Crystal	Space group	Method	Elastic constant C44 [GPa]
MnBi2Se2Te2	R-3m, No. 166	MACE-MPA-0+D3(BJ) (machine-learned potential)	24.97